Calculated properties

Calculations on H₂O* dissociation to OH* + H* on C₂H₅/Ru(0001) with 5.9 C₂H₅ species/nm² (1.02 nm² cell) with rev-vdW-DF2 (remark: this method missed its lab check on clean surfaces' barriers) yield an activation energy (Ea) relative to the adsorbed reactant state of 0.65 eV, an activation energy of the reverse reaction from the separately adsorbed products of 1.05 eV and an apparent activation barrier, referenced to the gas-phase reactant of 0.44 eV.
With r2SCAN+rVV10//rev-vdW-DF2, we obtain for the surface step BH₂OC(CH₃)(CHC(CH₃)(O))* → BHOC(CH₃)(CHC(CH₃)(O))* + H* on the Ir(111) surface (remark: the same calculation in rev-vdW-DF2 missed its lab check; a lower, chelated state may have been missed; the barrier may be far too high, as the path may not begin at the reactant's lowest pose; an earlier saddle may be higher) an activation energy (Ea) relative to the adsorbed reactant state of 0.46 eV.
Calculations on the reaction Rh(C2H4)2(acac)* → Rh(C2H4)2* + acac* on Rh(111) precovered with 6.4 CH3 per nm² (1.57 nm² cell, acac: acetylacetonate) with optB88-vdW//rev-vdW-DF2 (remark: the same calculation in rev-vdW-DF2 missed its lab check on clean surfaces' barriers; the barrier may be too high, as the path starts above the reactants' lowest state; the saddle is mainly another motion than the bond's breaking) yield an activation energy (Ea) relative to the adsorbed reactant state of 1.75 eV and an apparent activation barrier, referenced to the gas-phase reactant of 0.45 eV.
Calculations on the elementary step HCOOH* → CHOH* + O* on Mo(321) precovered with 2.4 cyclopentadienyl groups per nm² (1.67 nm² cell) with r2SCAN+rVV10//rev-vdW-DF2 (remark: the same calculation in rev-vdW-DF2 missed its lab check on clean surfaces' barriers; the layer has a lower arrangement that the search missed) yield an activation energy (Ea) relative to the adsorbed reactant state of 0.30 eV and an activation energy of the reverse reaction from the separately adsorbed products of 1.49 eV.